DFT results

| formula | symmetry | theory | ΔE$_{mix}$ vs. P$\bar{3}$m1 Mg$_2$Ga$_2$Te$_2$Se$_3$ and P$\bar{3}$m1 Mg$_2$Al$_2$Te$_2$Se$_3$ [meV/atom] |
|---|---|---|---|
| ordered Mg$_2$Al$_{1.5}$Ga$_{0.5}$Te$_2$Se$_3$ | Cm | rev-vdW-DF2 | -0.546 |
| Mg$_2$AlGaTe$_2$Se$_3$ | C2/m | r2SCAN+D3(BJ) | -0.172 |